{"compound": "cubic Ru2FeV", "space_group": "No. 225", "method": "r²SCAN+SOC", "local orbital moment on V for spin quantisation along the a axis [μ_B]": 0.006, "local orbital moment on Fe for spin quantisation along the a axis [μ_B]": 0.051, "local orbital moment on Ru for spin quantisation along the a axis [μ_B]": 0.020}
{"compound": "tetragonal Sc3As2Te", "space_group": "No. 139", "method": "r2SCAN", "distance between the nearest scandium and arsenic atoms [Å]": 2.67, "distance between the nearest scandium and tellurium atoms [Å]": 2.81}
{"compound": "trigonal In3Ag4Ca2", "space_group": "No. 164", "method": "r2SCAN", "Ca 3d contribution to N(EF) in states per eV per Ca atom": 0.44, "Ag 4d contribution to N(EF) in states per eV per Ag atom": 0.050, "In 5s contribution to N(EF) in states per eV per In atom": 0.070, "In 5p contribution to N(EF) in states per eV per In atom": 0.48}
{"compound": "orthorhombic Zn2CaSr", "space_group": "No. 26", "method": "r2SCAN", "interband contribution to ε2 at 0.5 eV": 79, "interband contribution to ε2 at 0.75 eV": 41, "interband contribution to ε2 at 1 eV": 30, "interband contribution to ε2 at 1.25 eV": 19, "interband contribution to ε2 at 1.5 eV": 13, "interband contribution to ε2 at 2 eV": 7.1}
{"compound": "rhombohedral Sn3AgTl2S8", "space_group": "No. 160", "method": "r²SCAN+rVV10", "mean net atomic charge of Tl from Bader analysis [e]": 0.65, "mean net atomic charge of Ag from Bader analysis [e]": 0.57, "mean net atomic charge of Sn from Bader analysis [e]": 1.70, "mean net atomic charge of S from Bader analysis [e]": -0.87}
{"compound": "monoclinic TaInOBr2Cl2", "space_group": "No. 5", "method": "r²SCAN+rVV10 shifted to the HSE06 gap", "refractive index n for 589 nm light polarised nearly normal to the b–c plane": 2.32, "refractive index along the b axis at 589 nm": 2.47, "refractive index n for 589 nm light polarised at 6° to the c axis": 2.85}
{"compound": "RbNa2GeF8", "space_group": "P2/m", "method": "r²SCAN shifted to the HSE06 gap", "E_onset (direct absorption, α = 1/μm) [eV]": 4.52, "theoretical onset energy in excess of the band gap Eg [eV]": 0.16, "E_onset (direct absorption, α = 10/μm) [eV]": 4.84, "coefficient of direct absorption for 589 nm light [per μm]": 0.00, "η_max of an ideal 0.5 μm thick solar cell (direct transitions only) [%]": 0.0}
{"compound": "Rh2TaSi", "space_group": "I4/mmm", "method": "r2SCAN", "elastic tensor component C11 [GPa]": 293, "elastic tensor component C12 [GPa]": 277, "elastic tensor component C13 [GPa]": 197, "elastic tensor component C33 [GPa]": 389, "elastic tensor component C44 [GPa]": 72.9, "elastic tensor component C66 [GPa]": 134}
{"compound": "rhombohedral Lu6SeO12", "space_group": "No. 148", "method": "r2SCAN", "density-of-states mass of conduction electrons [mₑ]": 0.86, "Nc at 300 K [cm^-3]": 2e+19, "energy difference between the first and second conduction bands [eV]": 3.06, "effective hole mass [mₑ]": 3.5, "density of states effective mass of holes [mₑ]": 9.5, "effective valence band density of states (300 K) [cm^-3]": 7.3e+20}
{"compound": "orthorhombic Cu3Ni", "space_group": "No. 44", "method": "r2SCAN", "elastic tensor component C44 [GPa]": 47.9, "elastic tensor component C55 [GPa]": 59.8, "elastic tensor component C66 [GPa]": 51.4}
{"compound": "LaPt2Al3", "space_group": "P6/mmm", "method": "r2SCAN", "mean net atomic charge of La from Bader analysis [e]": 1.53, "mean net atomic charge of Pt from Bader analysis [e]": -2.76, "mean net atomic charge of Al from Bader analysis [e]": 1.33}
{"compound": "BaAuIn2Ga", "space_group": "I4mm", "method": "r2SCAN", "absorption cross section per unit volume of a small sphere in water from 400 to 700 nm [μm²/μm³]": 16, "absorption cross section per unit volume of a small sphere in water from 700 to 1350 nm [μm²/μm³]": 5.8}